{"formula": "BF4InS", "sg": "F-43m", "xc": "PET-MAD-S 1.6 (machine-learned potential)", "volume [Å³ per atom]": 13}
{"formula": "hafnium molybdenum nitride (HfMoN2)", "sg": "P-6m2", "xc": "PET-OMat-S (machine-learned potential)", "energy of formation [eV per atom]": -0.9}
{"formula": "manganese aluminum germanide (Mn6AlGe)", "sg": "P4/mmm", "xc": "PET-OMat-S (machine-learned potential)", "remark": "not the ground state; doubtful: it relaxed to a cell whose proportions differ from the given one's by over 8%", "elastic constant C44 [GPa]": 135.4, "Poisson's ratio (Hill average)": 0.293, "longitudinal speed of sound in a polycrystal [km/s]": 5.746, "transverse speed of sound in a polycrystal [km/s]": 3.111, "elastic Debye temperature [K]": 449.2}
{"formula": "GeNi3Si2", "sg": "P2_1/m", "xc": "LDA", "density of states within about 0.4 eV of the Fermi level [states/eV per atom]": 0.306}
{"formula": "gallium aluminum arsenide (Ga2AlAs3)", "sg": "I-4m2", "xc": "GFN1-xTB (tight binding)", "volume [Å³ per atom]": 23}
{"formula": "KLaSn2O6", "sg": "P4/mmm", "case": "+1.6% biaxial strain in the (100) plane, other dimensions held", "xc": "PBEsol", "calculated band gap [eV]": 1.1}
{"formula": "Al3InMg3O12Sc2", "sg": "Cm", "xc": "PBEsol", "remark": "doubtful", "hole mass (harmonic mean over directions) [m_e]": 2.390}
{"formula": "intermetallic Au3CuNi2Sn2", "sg": "Amm2", "case": "-1.2% uniaxial strain along [100]", "xc": "PBEsol", "longest distance from Sn to its first shell of neighbours [Å]": 2.915, "mean transverse strain [%]": 0.638}